Calculated properties

(001)-oriented orthorhombic FeCoNi₃ surface (Cmcm, orthorhombic), 13.9 Å thick film by DFT-r2SCAN => magnetic moment per atom 1.39 μ_B/atom